Simulation summary

| formula | symmetry | lab value | theory | result |
|---|---|---|---|---|
| SrCu4S3 | Cmcm | - | HSE06 | calculated bandgap 0.89 eV |
| LaScPt₂Zn | I-4m2, No. 119 | - | r2SCAN | bulk modulus B 108 GPa |
| CsNO3 | Pmmn | CsNO3 (P31): bulk modulus = 19.2 GPa | r2SCAN | bulk modulus B 20 GPa |
| TiCo₂Zn | Fm-3m, No. 225 | - | r2SCAN | bulk modulus B 147 GPa |